Calculations on tetragonal P42/nmc ZrO₂ with Gd substituting 6.25% of the cation sites and charge-compensating vacancies on 1.56% of the O sites (lattice-matched to the polar phase's (001) plane under 0% biaxial strain, own minimum-energy orientation, cation disorder from a single Zr₃₀Gd₂O₆₃ SQS) with r2SCAN+rVV10 yield a mean BEC of Gd of 4.06 e, a mean BEC of Zr of 5.40 e and a mean BEC of O of -2.70 e.